Computed values

Compound; Symmetry; Theory; Remark; Energy of mixing from HgS and HgSe in the Pnma structure [meV/atom]
Hg2SeS; #11; rev-vdW-DF2; doubtful: the cell and its end members may not have kept one structure; 3.872
Hg4Se3S; Pm; HSE06+D3(BJ); doubtful: it includes the strain energy of another functional's geometry; 3.844